DFT results

| Crystal | Space group | System | Theory | Remark | Result |
|---|---|---|---|---|---|
| scandium trialuminide (Al3Sc) | Pm-3m | nickel on the aluminum sublattice at an SISF on (111), fault vector 1/3[-1-12] | r²SCAN | - | Q_Bader(Ni), site nearest the fault plane -1.34 e; d_NN(Ni), site closest to fault plane 2.604 angstrom; Bader charge on Ni in the bulk-like region far from the fault -1.17 e; nearest-neighbor distance of Ni far from the fault 2.765 angstrom; relaxation volume Ω_rel in the bulk-like region distant from the fault -6.1 Å^3 |
| amorphous In-Ga-O with In:Ga = 3:1 | - | Ga atom (bonded to 5 O; to 4 O without the defect; 1.94 Å from the defect) at an O vacancy (charge +2; the missing O was bonded to 3 In and 1 Ga; nearest metals Ga at 1.9 Å, In at 2.3 Å, In at 2.5 Å, In at 2.5 Å and In at 3.4 Å) | LAK on r2SCAN geometries | such values missed their lab check; a learned potential made the glass; includes a lasting rearrangement of the glass | ⁷¹Ga QCC (C_Q) 22.0 MHz |
| O interstitial in amorphous Ga-Zn-O (Ga:Zn = 5:1) | - | charge q = -1, O bound to two Ga atoms at 1.86 and 1.89 Å and one Zn atom at 1.93 Å | r²SCAN | a learned potential made the glass | QTAIM charge of that O atom -1.29 e |
| a 5-atom Cu cluster on fluorinated α-Al2O3(0001), with 15.3 bridging F per nm² | - | lowest flat-lying form | r2SCAN+rVV10 | the program warned about an electronic state | smallest Cu-Cu separation within the cluster 2.29 angstrom; d_min to surface F 2.86 angstrom; q_B(cluster) 0.10 e; sum of the Hirshfeld spin moments of the cluster atoms 0.8 μB; cluster adhesion energy referenced to the unrelaxed gas-phase cluster in its supported shape (positive means bound) 0.49 eV |
| amorphous In-Zn oxide (In:Zn = 1:2) | - | O atom (bonded to 2 In and 2 Zn; 2.94 Å from the defect) at an O vacancy holding two H (charge +2; as one H on metal and a hydroxyl; the missing O was bonded to 2 In and 2 Zn; nearest metals Zn at 1.9 Å, In at 2.0 Å, In at 2.3 Å, Zn at 3.0 Å and Zn at 3.5 Å) | r²SCAN | not checked against measurements; a learned potential made the glass; without the cell's charged background, about 0.2 eV higher per unit of positive charge; with the core hole its sign may differ | initial-state contribution to the O 1s binding energy shift from the average over O atoms in the defect-free film 0.17 eV; defect-induced initial-state shift in the O 1s binding energy of the same atom 0.01 eV |
| 4H-carborundum | - | defect pair of a C self-interstitial and a P dopant on a Si site, 4H polytype, charge +1, Cs symmetry, local vibrational mode: the 2nd highest of 4, mainly a stretch of C-P | PBEsol at r2SCAN's lattice | the ground state's spin is unsure | vibrational frequency in the harmonic approximation 1010 1/cm |
| Lu-substituted AlN in the layered hexagonal phase, kept flat, with Lu at 8.33% cation-site occupancy | - | 0% biaxial strain relative to the wurtzite phase's (0001) plane, one Al44Lu4N48 SQS cell | LDA | not checked against measurements | energy difference from the wurtzite film, E − E_film(wurtzite) 368.9 meV per formula unit |
| the reaction CCHCHCHCO* + O* → CCHCCHCO* + OH* on Co(0001) | - | - | optB88-vdW//rev-vdW-DF2 | not checked against measurements | energy change of the surface reaction, each species adsorbed on its own 0.42 eV |
| α-quartz silicon dioxide | P3_221 | Au at an interstitial site, most favourable atomic arrangement for each defect charge | HSE06 | not checked against measurements | change in defect formation energy at -1.5% volumetric strain under hydrostatic deformation, charge state +1, Fermi level at the VBM 71 meV; change in defect formation energy at +1.5% volumetric strain under hydrostatic deformation, charge state +1, Fermi level at the VBM -66 meV; change in defect formation energy at -2% biaxial strain in the (001) plane for charge state +1, with the Fermi level at the VBM 201 meV; change in defect formation energy at +2% biaxial strain in the (001) plane for charge state +1, with the Fermi level at the VBM -168 meV; E_form(ε = -1%) − E_form(ε = 0), uniaxial σ ∥ [100], q = +1, E_F = E_V, lowest-energy orientation 27 meV; E_form(ε = +1%) − E_form(ε = 0), uniaxial σ ∥ [100], q = +1, E_F = E_V, lowest-energy orientation -40 meV |
| bare GaAs(001)-β2(2×4) | - | reaction GaCl3(g) → GaCl2* + Cl* (dissociative adsorption) at the two atoms of one dimer (bare As and bare As), upper dimer, 2.55 nm² supercell | r2SCAN+rVV10 | - | TS distance between the Ga and As atoms that become bonded 2.37 angstrom; TS distance between the Cl and As atoms that become bonded 2.41 angstrom; transition-state interatomic distance of the Ga–Cl bond broken in the reaction 4.67 angstrom; lower bound on ν‡ (imaginary mode, absolute value) 60 1/cm |
| amorphous HfO2 surface with an OH density of 6.7 nm⁻² | - | reaction HfCl4 → HfCl3* + Cl* at a full inhibitor layer of 3-hexyne (bound by hexyne + H* → C6H11*; 2.5 per nm²), at a gas pressure of 10 Pa, in a 1.19 nm² simulation cell | transition-state theory on optB88-vdW//r2SCAN+rVV10 | not checked against measurements; a lower path may exist; from a constrained structure, not a true saddle; includes a rearrangement of the surface; one patch of a glass that a learned potential made; the top may be a constrained point on the way into the layer; with estimated vibrations | log10[k(250 °C)/s⁻¹] for the adsorbed precursor state reacting -1.6 |
| substitutional Pt at the Si site 4.4 Å below the Co/Si-terminated CoSi(100) surface | - | - | RPBE on rescaled rev-vdW-DF2 geometries | the same calculation in rev-vdW-DF2 missed its lab check on pure metals; the clean slab may be magnetic | E_f(Pt_Si) with respect to solid Pt and Si 2.06 eV |
| aqueous Si-C bond breaking with water as the reactant (Si(OH)3-CH2SiH3 cluster for SiC or SiCO) | - | no further explicit waters, etchant at 1 mol/L, direct path with no adduct | DLPNO-CCSD(T)/CBS//B3LYP-D4 plus ωB97M-V/SMD solvation | this method missed its lab check | overall free-energy barrier ΔG‡ (25 °C, largest climb from the reactants or any earlier minimum) 214.3 kJ/mol; common logarithm of the transition-state theory (TST) rate per bond per second in pure water at 25 °C -24.8 |
| otherwise H-saturated Si(110) surface | - | band of the bend of H bonded to two Si (one mode per cell) at the reacting site after the step SiH3* → SiH* + H2(g) (at two bonded surface atoms (Ge-SiH3 and Ge-H)), lateral cell size 1.3 nm² | r2SCAN+rVV10 | not checked against measurements; this method's intensities are noisy on Si and Ge, and weak ones by twofold or more; the product may have lower forms | IR band intensity per simulation cell (electric field along the surface normal) 1.8 km/mol |
| reaction NbF5(g) + 13/2 Si2H6(g) → NbSi2(s) + 5/4 SiF4(g) + 39/4 SiH4(g) | - | - | ωB97M-V with measured sublimation enthalpies and rev-vdW-DF2's formation energy of the solid | this method missed its lab check | ΔH_rxn(298 K) -6.08 eV |
| O + Fe system (two neutral atoms in free space) | - | energetically most favorable electronic state identified | scalar-relativistic r2SCAN | - | HOMO level at 0.125 Å separation -6.18 eV; HOMO level at 0.15 Å separation -6.27 eV; HOMO level at 0.2 Å separation -5.30 eV; HOMO level at 0.25 Å separation -5.22 eV; HOMO level at 0.3 Å separation -5.48 eV; HOMO level at 0.35 Å separation -5.76 eV |
| the gas-phase dissociative electron attachment e⁻ + TaCl3(OMe) → TaCl3 + OCH3⁻ | - | - | ωB97M-V//ωB97X-D3(BJ) | not checked against measurements; a ground state's spin is unsure; spin-contaminated | thermochemical threshold E_th(0 K) 2.93 eV |
| reaction MoO2(acac)2(g) + 1/3 (CH3)2NNH2(g) → Mo(s) + 1/3 CH3NCH2(g) + 11/3 CH3CHO(g) + 1/3 HCN(g) + 7/3 CO(g) | - | acac: acetylacetonate | CCSD(T) with measured sublimation enthalpies | - | ΔH_rxn(298 K) 3.95 eV |
| p(2×2) asymmetric-dimer reconstruction of bare Ge(100) | - | etch step (*Ge)2(*GeF)GeF → the surface without it + GeF2(g) (GeF2 leaving, with its neighbour's F; once the site has reacted with 1 F2), lateral cell area of 1.28 nm² | RPBE//r2SCAN+rVV10 | not checked against measurements; for the first to leave a perfect terrace; it's only for a move to another site | ΔE to the adsorbed final state, prior to desorption 1.53 eV |
| InGaZnO4 (amorphous) | - | O atom (neighbours Ga at 1.82 Å (which has 4 O), Zn at 1.97 Å (3 O), In at 2.09 Å (5 O); 2.41 Å from the defect) at an O vacancy (charge 0; the missing O was bonded to 1 In, 1 Ga and 1 Zn; nearest metals Zn at 1.7 Å, Ga at 1.7 Å, In at 2.5 Å, Ga at 2.6 Å and In at 2.9 Å), broadening = 1 eV, energy calibrated to expt. ZnO peak | r2SCAN with half a core hole | such values missed their lab check; a learned potential made the glass; includes a lasting rearrangement of the glass | O K-edge onset energy (σ = 0.25 Mb) 531.81 eV; center of mass of the O K-edge XAS spectrum between 528 and 548 eV 538.72 eV; photon energy of the 1st of 2 absorption maxima at the oxygen K edge 535.7 eV; O K-edge absorption peak energy (2nd of 2 peaks) 545.6 eV |
| cleavage of hydrogen from surface-bound CNH, with CN and H both staying adsorbed, on CoSi2(111) terminated by silicon | - | - | r2SCAN+rVV10//rev-vdW-DF2 | not checked against measurements | energy change of the surface reaction, each species adsorbed on its own -0.09 eV |
| vanadium trialuminide (Al3V) | I4/mmm | D0_22 structure, 0.2 at.% excess V | r2SCAN + dilute-defect thermodynamics | this method missed its lab check on diffusion in compounds; uses lower magnetic states in which it wasn't relaxed | Arrhenius activation energy of D_c for the Al antisite-vacancy pair at 300 °C, including defect formation and migration 10.40 eV; Arrhenius activation energy of D_c for the V antisite-vacancy pair at 300 °C, including defect formation and migration 2.74 eV |
| a free-standing (110) film of 4 cation layers cut from rutile (P42/mnm) TiO2 | - | at +2% biaxial strain, bare | LDA on r2SCAN+rVV10 geometries | not checked against measurements; these methods wrongly put other TiO2 phases below rutile | energy relative to the bulk rutile (P42/mnm) phase without strain 322.2 meV per cation; energy of the equally strained crystal that it was cut from relative to the bulk rutile (P42/mnm) phase without strain 87.8 meV per cation |
| P21/c HfO2 with 6.25% of the cations replaced by Ce | - | Hf30Ce2O64 SQS supercell, one configuration, matched to the polar phase's (111) plane at 0% biaxial strain, own lowest-energy orientation | r2SCAN+rVV10 | not checked against measurements; the monoclinic phase is strongly distorted | shortest edge length of the pseudo-cubic unit cell 5.067 angstrom; intermediate axis length of the pseudocubic unit cell 5.184 angstrom; longest edge of the pseudocubic cell 5.402 angstrom |